| Compound | Space group | Functional | Shear modulus [GPa] | Modulus of elasticity [GPa] | Poisson's ratio σ | Crystal density [g/cc] | Bulk modulus (K) [GPa] | Universal elastic anisotropy (A<sub>U</sub>) | experiment |
|---|---|---|---|---|---|---|---|---|---|
| ordered Fe<sub>3</sub>Ge<sub>0.5</sub>Si<sub>0.5</sub> | #123 | DFT-r2SCAN | 76.6 | 200 | 0.30 | 7.55 | 170 | 1.6 | - |
| Ag<sub>4</sub>SnP<sub>10</sub> | #160 | DFT-r2SCAN | 37.2 | 94.3 | 0.27 | 4.71 | 67.1 | 0.89 | - |
| NbPt<sub>6</sub>Ag | #123 | DFT-r2SCAN | 81.7 | 220 | 0.35 | 18.2 | 240 | 0.30 | - |
| ScZr<sub>3</sub>In<sub>4</sub> | #123 | DFT-r2SCAN | 52.7 | 133 | 0.26 | 7.34 | 92.6 | 0.58 | - |
| Ti2CrIr | Fm-3m | DFT-r2SCAN | 86.2 | 224 | 0.30 | 9.79 | 188 | 0.05 | - |
| Y<sub>5</sub>S<sub>7</sub> | #12 | DFT-r2SCAN | 40.9 | 105 | 0.29 | 4.04 | 81.6 | 0.44 | density = 4.18 g/cm³ (X-ray) |
| LaY<sub>2</sub>Mg<sub>3</sub>Ir<sub>2</sub>Pd | #38 | DFT-r2SCAN | 32.0 | 85.4 | 0.33 | 7.58 | 86.0 | 0.39 | - |
| AlTiN<sub>2</sub> | #123 | DFT-r2SCAN | 203 | 490 | 0.21 | 4.74 | 279 | 0.13 | Ti0.5Al0.5N (alloy): Young's modulus = 450 GPa (film, approximate, sputtered coating, residual stress -1.5 GPa) |
| scheelite-type sodium pertechnetate | #88 | DFT-r2SCAN | 15.9 | 41.0 | 0.29 | 3.74 | 32.2 | 0.11 | - |
| Zr<sub>5</sub>Sn<sub>3</sub>N | #193 | DFT-r2SCAN | 75.0 | 188 | 0.25 | 7.67 | 127 | 0.04 | - |
| Ta<sub>6</sub>Nb<sub>5</sub> | #12 | DFT-r2SCAN | 50.3 | 139 | 0.38 | 13 | 190 | 0.14 | - |
| VAsTe<sub>4</sub> | #12 | r2SCAN+rVV10 | 14.2 | 37.0 | 0.30 | 6.26 | 26.1 | 6.5 | - |
| V<sub>2</sub>Rh<sub>3</sub>Pt<sub>3</sub> | #187 | DFT-r2SCAN | 107 | 282 | 0.32 | 14.7 | 264 | 0.10 | - |
| VMnP | #189 | DFT-r2SCAN | 113 | 276 | 0.22 | 6.29 | 162 | 0.13 | - |
| YCo<sub>2</sub>NiGa<sub>4</sub> | #166 | DFT-r2SCAN | 61.1 | 155 | 0.27 | 7.48 | 109 | 1.6 | - |
| orthorhombic lead hafnate | #55 | DFT-r2SCAN | 78.9 | 198 | 0.26 | 10.2 | 133 | 0.11 | bulk modulus = 142 GPa (orthorhombic perovskite) |